compound	system	method	remark	Al 2p peak position in binding energy (zero at the Si VBM, one-point experimental calibration) [eV]
HfO2/SiO2 on Si(001)	added Al atom (bonded to 1 O at 1.70 Å and 2 Si at 2.38 Å; 0.7 Å into the Si from the Si/SiO2 interface at the channel's upper face) at a Si dangling bond (backed by two Si and one O) with Al in place of the Si (charge 0; 0.7 Å into the Si from the Si/SiO2 interface at the channel's upper face) in a stack	HSE06 ΔSCF	atoms' shifts narrowly missed their lab check; one small model of the interface	73.23